DFT-r2SCAN run on Ge8SSe2Te5 [P1] (remark: doubtful: the cells may differ in a second way, such as a distortion that only some of them made, so their differences needn't come from the stated change) finished: lattice constant a = 4.374 Å, lattice constant b = 7.045 Å, lattice constant c = 14.40 Å
DFT-r2SCAN run on Si2GeSn [P3m1] finished: lattice constant a = 4.089 Å, lattice constant c = 20.07 Å
r2SCAN+D3(BJ) run on HfTaSe2Te2 [P-1] finished: lattice constant a = 3.708 Å, lattice constant b = 6.440 Å, lattice constant c = 13.62 Å
DFT-PBEsol run on BaInTeO6 [P312] finished: lattice constant a = 5.472 Å, lattice constant c = 5.604 Å
DFT-PBEsol run on hcp ruthenium, Y on a lattice site, substitution level 1/36 finished: lattice constant a = 2.706 Å, lattice constant c = 4.282 Å, mean distance from the doped site to its 12 nearest neighbours = 2.762 Å, change in volume per atom = 1.964 %
DFT-r2SCAN run on ScGeBiTe4, nanosheet finished: lattice constant a = 4.268 Å, height between the outermost atoms = 10.67 Å
DFT-r2SCAN run on intermetallic Ti4IrAu [P4/mmm] finished: lattice constant a = 3.038 Å, lattice constant c = 10.50 Å
DFT-r2SCAN run on TiCoSi (titanium cobalt silicide) [P31m], substitutional Lu on the Ti site, substitution level 1/9 finished: lattice constant a = 6.010 Å, lattice constant c = 3.734 Å, mean distance from the doped site to its 15 nearest neighbours = 2.873 Å, change in volume per atom = 2.329 %